r²SCAN gives the (110) Al2IrO6 surface [P42/mnm, No. 136] a workfunction of 6.9 eV.
r²SCAN predicts that the (10-11) Nb4GaC2 surface [P63/mmc, No. 194] has a workfunction of 3.9 eV.
In the lab, Ir (Fm-3m) shows a work function of 5.67 eV (one particular crystal face). r²SCAN predicts that the (211) fcc Ir surface has a workfunction of 5.3 eV.
r²SCAN predicts that the (001) Fe5SiB2 surface [I4/mcm, No. 140] has a workfunction of 4.7 eV.
r²SCAN gives the (110) surface of BaPt2As2 [P4/nmm] a workfunction of 3.4 eV.
r2SCAN+rVV10 predicts that the (100) AcSb surface [Fm-3m, No. 225] has a workfunction of 3.8 eV.
r²SCAN gives the (110) surface of D022 TaNi3 [I4/mmm] (no spin) a workfunction of 4.6 eV.
r²SCAN gives the (110) Ti4Os3Be surface [P4/mmm, No. 123] a workfunction of 4.7 eV.
r²SCAN gives the (10-1) Ni2GaAs surface [P21/c, No. 14] (no spin) a workfunction of 4.9 eV.
r²SCAN predicts that the (131) Sc2Zn surface [Cmcm, No. 63] has a workfunction of 3.7 eV.
r²SCAN gives the (112) surface of TaW3 [Immm] a workfunction of 4.8 eV.
r²SCAN predicts that the (121) Y3Ag surface [Pnma, No. 62] has a workfunction of 3.3 eV.
r²SCAN gives the (20-25) surface of Mg2Rh3Si [R-3m] a workfunction of 4.0 eV.
r²SCAN gives the (210) surface of Fe3Al [Fm-3m] a workfunction of 4.3 eV.
r²SCAN predicts that the (100) surface of NaTa3N5 [Cmcm] has a workfunction of 2.6 eV.
r²SCAN predicts that the (221) Ta3Sn surface [Pm-3n, No. 223] has a workfunction of 4.0 eV.
r2SCAN+rVV10 predicts that the (100) Li5Hf3Se8 surface [P4332, No. 212] has a workfunction of 3.8 eV.
r²SCAN predicts that the (101) surface of CaB4 [P4/mbm] has a workfunction of 4.0 eV.
r²SCAN predicts that the (111) monoclinic AgO surface has a workfunction of 5.9 eV.
r²SCAN gives the (10-13) ZrCuGa surface [P63/mmc, No. 194] a workfunction of 3.8 eV.
r²SCAN gives the (211) surface of Zr2Zn [I4/mmm] a workfunction of 3.7 eV.
r²SCAN predicts that the (110) NaAu3O4 surface [Pm-3n, No. 223] has a workfunction of 4.9 eV.
r²SCAN predicts that the (103) CaCo2Ge2 surface [I4/mmm, No. 139] has a workfunction of 3.9 eV.
GGA-PBEsol predicts that the (0001) surface of CuTi4Se8 [P-3m1] has a workfunction of 4.8 eV.
r²SCAN gives the (110) MoSi2-type Ti2Zn surface a workfunction of 4.4 eV.
r²SCAN predicts that the (211) CsCl-type RuGa surface has a workfunction of 4.6 eV.
r2SCAN+rVV10 gives the (012) Rb6Au2Se surface [Immm, No. 71] a workfunction of 1.9 eV.
r²SCAN predicts that the (111) surface of Ti8C3N2 [C2/m] has a workfunction of 3.4 eV.
r²SCAN gives the (111) LiPtAl2 surface [Fm-3m, No. 225] a workfunction of 3.3 eV.
GGA-PBEsol gives the (121) MgCoGa surface [Imma, No. 74] a workfunction of 4.2 eV.
r²SCAN gives the (013) surface of TiRhAs [Pnma] a workfunction of 4.2 eV.
r²SCAN gives the (221) Mn3Co surface [Cmcm, No. 63] a workfunction of 4.6 eV.